Formula, Symmetry, System, Theory, Remark, Electron effective mass [m_e]
PbZrO3, Amm2, -1.5% uniaxial strain along [001], HSE, -, 0.34
C32H34N2O2S2, P-1, at 3 GPa, r2SCAN+rVV10, doubtful, 1.62